1. rhombohedral PtFe in #166: PBEsol electronic density of states near the Fermi level (within about 0.2 eV) 0.768 states/eV per atom, Fermi-surface average of v_F 4.408 10⁵ m/s, spin polarization near the Fermi level -50.39 %, maximum site-projected spin moment 2.842 Bohr magnetons; vs experimental value: PtFe (chemically ordered): ordered moment = 2.8 μB (for Fe, neutron diffraction)
2. rock-salt ZrN in Fm-3m, (001) surface, 4.6 Å film: PW91 electronic density of states near the Fermi level (within about 0.2 eV) 0.479 states/eV per atom
3. (100) tetragonal NiPdGe surface in #129, film 3.6 angstroms in thickness: PBEsol (remark: doubtful) electronic density of states near the Fermi level (within about 0.2 eV) 0.391 states/eV per atom
4. (110) monoclinic Mo3Nb2 surface in #12, film 12.7 angstroms in thickness: r²SCAN electronic density of states near the Fermi level (within about 0.2 eV) 0.739 states/eV per atom
5. tetragonal Zr2HfCN2 in #107: PBE electronic density of states near the Fermi level (within about 0.2 eV) 0.264 states/eV per atom
6. In, (111)-oriented slab, roughly 10 angstroms thick: r²SCAN (remark: doubtful) electronic density of states near the Fermi level (within about 0.2 eV) 0.377 states/eV per atom
7. tetragonal Ta2Be in #140: PBEsol electronic density of states near the Fermi level (within about 0.2 eV) 0.699 states/eV per atom
8. trigonal HfTe2 in #164, two-dimensional (2D) nanosheet, layer count 2: LDA electronic density of states near the Fermi level (within about 0.2 eV) 0.277 states/eV per atom
9. (0001) hexagonal Pb2W surface in #180, film 12.7 angstroms in thickness: PBE electronic density of states near the Fermi level (within about 0.2 eV) 0.820 states/eV per atom
10. (100) orthorhombic Ti8CN3 surface in #65, film 10.4 angstroms in thickness: r²SCAN electronic density of states near the Fermi level (within about 0.2 eV) 0.789 states/eV per atom
11. tetragonal TlCu2Se2 in #139: PBE electronic density of states near the Fermi level (within about 0.2 eV) 0.441 states/eV per atom
12. hexagonal CuCaP in #194: PBEsol electronic density of states near the Fermi level (within about 0.2 eV) 0.161 states/eV per atom